First-principles data

## NbWB [Cmcm]
DFT (PBEsol) results
mass density: 12.53 g/cc
decomposition energy (negative if stable): 18 meV per atom
DOS at EF: 0.31 per eV per atom